First-principles data

r2SCAN+rVV10 gives the band of the symmetric N-H stretch of weakly hydrogen-bonded NH2 bonded to Si (2 modes per cell) at the reacting site after the step N-H* + Mo(NtBu)2(NMe2)2 → N-Mo(NtBu)2(NMe2)* + HNMe2 on (0001) surface of β-Si3N4 bearing 6.0 NH2 and 6.0 NH per square nanometer (1.5 nm² cell) (remark: such values missed their lab check in r2SCAN+rVV10; the product may have lower forms) an intensity-weighted mean harmonic frequency of 3472 cm^-1 and a ν̃_harm with H replaced by ²H of 2511 cm^-1.
r2SCAN+rVV10 gives a gain peak (mostly the antisymmetric deformation of CH3 bonded to C) in the infrared difference spectrum (after less before, reacting groups only, field normal to the surface, 20 cm-1 line width) of the step Ru(dmbd)(CO)3 → Ru(dmbd)(CO)2* + CO* (dmbd = 2,3-dimethylbutadiene) on clean Mo(110) (1.1 nm² cell) (remark: such values missed their lab check in r2SCAN+rVV10; the product may have lower forms) a harmonic vibrational frequency of 1480 cm^-1.
rev-vdW-DF2 gives the band of the symmetric N-C stretch of CH3 bonded to N (one mode per cell) at the reacting site after the step O-H* + SiMe2(NMe2)2 → O-SiMe2(NMe2)* + HNMe2 on alpha-cristobalite SiO2 (101) surface carrying 4.9 × 10¹⁴ single silanols/cm² (1.6 nm² cell) (remark: such values missed their lab check in r2SCAN+rVV10; the product may have lower forms) a harmonic vibrational frequency of 922 cm^-1.
r2SCAN+rVV10 gives the band of the antisymmetric deformation of CH3 bonded to Si (mixed with the antisymmetric deformation of CH3 bonded to Ru and Si; 2 modes per cell) at the reacting site after the step SiHMe3 → SiMe3* + H* on clean Ru(0001) (1.0 nm² cell) (remark: such values missed their lab check in r2SCAN+rVV10; the product may have lower forms) an intensity-weighted mean harmonic frequency of 1440 cm^-1 and a ν̃_harm with H replaced by ²H of 1041 cm^-1.